C₁₁H₁₅N₅S (space group P1̄, #2) by r2SCAN+rVV10 => modulus of rigidity (G) 6.0 GPa, modulus of elasticity 15.9 GPa, Poisson ratio 0.32, crystallographic density Dx 1.42 g/cm3, bulk modulus under hydrostatic loading 13.5 GPa, universal anisotropic index 2.2